First-principles data

We ran RPBE on He trapped at a vacancy in Co in Fm-3m (ferromagnetic, He next to 12 Co, including the vacancy's formation, He taken from He gas) (remark: not checked against measurements) and found that its solution energy without ZPE correction is 3.80 eV and its zero-point-corrected energy of solution ΔE_sol is 3.88 eV.